First-principles data

formula & symmetry & system & functional & remark & result \\
\hline
BaPbSn2O6 & P4/mmm & -3% uniaxial strain along [110], other dimensions held & SevenNet-l3i5 (machine-learned potential) & - & strain energy per atom 10.79 meV atom⁻¹; σ (uniaxial, tension positive) -8.246 GPa \\
Sn$_2$BiNbO$_6$ & - & two-dimensional (2D) nanosheet, +1.6% biaxial strain in its plane & r2SCAN & - & strain energy per atom 4.728 meV atom⁻¹; average in-plane stress (tensile positive) 1.953 N/m \\
rhombohedral RuCo & R$\bar{3}$m, #166 & +1.8% shear strain between [11-20] and [1-100] & SevenNet-l3i5 (machine-learned potential) & not the ground state & strain energy per atom 1.215 meV atom⁻¹; stress in shear 1.729 GPa \\
trigonal Bi$_2$Se & P$\bar{3}$m1, #164 & +2% biaxial strain in the (10-10) plane & PET-MAD-S 1.6 (machine-learned potential) & - & strain energy per atom 4.318 meV atom⁻¹; average in-plane normal stress (+ tensile, − compressive) 1.046 GPa \\
CsCl-type FeAl & - & -1% biaxial strain in the (001) plane & MEAM (force field) & - & strain energy per atom 0.752 meV atom⁻¹; average in-plane normal stress (+ tensile, − compressive) -0.927 GPa \\
HgClI & P-4m2 & +3% shear strain between [100] and [001] & PBE+D3(BJ) & - & strain energy per atom 0.254 meV atom⁻¹; stress in shear 0.102 GPa \\
monoclinic W$_4$Se$_5$S$_3$ & Cm, #8 & -2.4% biaxial strain in the (100) plane & PBE+D3(BJ) & - & strain energy per atom 18.44 meV atom⁻¹; average in-plane normal stress (+ tensile, − compressive) -6.765 GPa \\
ZrGe2SiO8 & C2 & -3% biaxial strain in the (001) plane & PBE & - & strain energy per atom 2.330 meV atom⁻¹; average in-plane normal stress (+ tensile, − compressive) -0.701 GPa \\
cubic LaAlO$_3$ & - & -1.5% biaxial strain in the (110) plane & PBEsol & - & strain energy per atom 7.501 meV atom⁻¹; average in-plane normal stress (+ tensile, − compressive) -7.333 GPa \\
cubic BaTiO$_3$ & - & -1.2% uniaxial strain along [110] & rigid-ion Morse (force field) & - & strain energy per atom 1.375 meV atom⁻¹; σ (uniaxial, tension positive) -2.890 GPa \\
tetragonal TaMoCo$_6$ & P4/mmm, #123 & +4.5% biaxial strain in the (001) plane & MACE-MPA-0 (machine-learned potential) & - & strain energy per atom 42.67 meV atom⁻¹; average in-plane normal stress (+ tensile, − compressive) 11.13 GPa \\
ZnSe & - & -2.4% uniaxial strain along [110] & Stillinger-Weber (force field) & - & strain energy per atom 2.935 meV atom⁻¹; σ (uniaxial, tension positive) -1.749 GPa \\
Fe2Ru3Ni3 & Pmmm & -2.4% uniaxial strain along [010] & PET-OMat-S (machine-learned potential) & - & strain energy per atom 3.502 meV atom⁻¹; σ (uniaxial, tension positive) -3.758 GPa \\
cubic RuPb$_2$TaO$_6$ & Fm$\bar{3}$m, #225 & -3% biaxial strain in the (111) plane & PET-OMat-S (machine-learned potential) & - & strain energy per atom 17.30 meV atom⁻¹; average in-plane normal stress (+ tensile, − compressive) -7.259 GPa \\
tetragonal PbTiN$_2$ & P4/nmm, #129 & -3.6% biaxial strain in the (100) plane & PET-OMAD-S (machine-learned potential) & - & strain energy per atom 23.72 meV atom⁻¹; average in-plane normal stress (+ tensile, − compressive) -8.245 GPa \\
Ba2ZrPbO6 & I4/m & -0.8% biaxial strain in the (001) plane & PBEsol & - & strain energy per atom 1.695 meV atom⁻¹; average in-plane normal stress (+ tensile, − compressive) -2.035 GPa \\
cubic AsTe & Fm$\bar{3}$m, #225 & -0.5% biaxial strain in the (111) plane & PBE & - & strain energy per atom 0.165 meV atom⁻¹; average in-plane normal stress (+ tensile, − compressive) -0.256 GPa \\
Fe2GeS4 & Fd-3m & -1.6% biaxial strain in the (001) plane & PET-OMat-S (machine-learned potential) & - & strain energy per atom 5.159 meV atom⁻¹; average in-plane normal stress (+ tensile, − compressive) -3.023 GPa \\
Sr2AlTaO6 & P4/mmm & +1.5% biaxial strain in the (110) plane & PET-OMat-S (machine-learned potential) & - & strain energy per atom 5.491 meV atom⁻¹; average in-plane normal stress (+ tensile, − compressive) 4.639 GPa \\
hexagonal TaNbCo$_6$ & P$\bar{6}$m2, #187 & +1.5% uniaxial strain along [11-20] & PET-OMat-S (machine-learned potential) & - & strain energy per atom 2.110 meV atom⁻¹; σ (uniaxial, tension positive) 3.756 GPa \\
hexagonal WMoS$_2$Te$_2$ & P$\bar{6}$m2, #187 & +1.5% shear strain between [11-20] and [0001] & MACE-MPA-0+D3(BJ) (machine-learned potential) & - & strain energy per atom 0.196 meV atom⁻¹; stress in shear 0.192 GPa \\
trigonal In$_3$P$_2$As & P3m1, #156 & -1.5% biaxial strain in the (0001) plane, other dimensions held & SevenNet-l3i5 (machine-learned potential) & - & strain energy per atom 5.481 meV atom⁻¹; average in-plane normal stress (+ tensile, − compressive) -2.234 GPa \\
trigonal TiSnS$_3$Te & P3m1, #156 & -0.5% biaxial strain in the (0001) plane & PBE+D3(BJ) & - & strain energy per atom 0.579 meV atom⁻¹; average in-plane normal stress (+ tensile, − compressive) -0.676 GPa \\
tetragonal perovskite PbTiO$_3$ & - & +1.5% uniaxial strain along [110] & PBE & - & strain energy per atom 1.611 meV atom⁻¹; σ (uniaxial, tension positive) 2.403 GPa \\
ilmenite ZnSnO$_3$ & - & +3% biaxial strain in the (0001) plane, other dimensions held & PBEsol & - & strain energy per atom 25.55 meV atom⁻¹; average in-plane normal stress (+ tensile, − compressive) 11.45 GPa \\
IrAl & P3m1 & -3% biaxial strain in the (0001) plane, other dimensions held & MACE-MPA-0 (machine-learned potential) & - & strain energy per atom 41.76 meV atom⁻¹; average in-plane normal stress (+ tensile, − compressive) -17.57 GPa \\
rhombohedral Si$_5$Ge$_3$Sn$_2$ & R3m, #160 & -1.5% biaxial strain in the (0001) plane & GFN1-xTB (tight binding) & - & strain energy per atom 4.713 meV atom⁻¹; average in-plane normal stress (+ tensile, − compressive) -1.862 GPa \\
Ti2NbCo4Al5 & Pm & -1.5% biaxial strain in the (100) plane & MACE-MPA-0 (machine-learned potential) & - & strain energy per atom 4.487 meV atom⁻¹; average in-plane normal stress (+ tensile, − compressive) -3.529 GPa \\
ZrNb5N6 & R32 & +4.5% biaxial strain in the (10-10) plane & r2SCAN & - & strain energy per atom 81.61 meV atom⁻¹; average in-plane normal stress (+ tensile, − compressive) 25.21 GPa \\
MoAg & Cmmm & +2% biaxial strain in the (100) plane, other dimensions held & MACE-MPA-0 (machine-learned potential) & - & strain energy per atom 13.83 meV atom⁻¹; average in-plane normal stress (+ tensile, − compressive) 6.332 GPa \\
SiO2 & Ima2 & +3% shear strain between [001] and [100] & PET-OMAD-S (machine-learned potential) & - & strain energy per atom 0.982 meV atom⁻¹; stress in shear 0.557 GPa \\
orthorhombic Na$_4$TiP$_2$O$_9$ & Cmme, #67 & +2% uniaxial strain along [001] & PBEsol & - & strain energy per atom 1.221 meV atom⁻¹; σ (uniaxial, tension positive) 1.564 GPa \\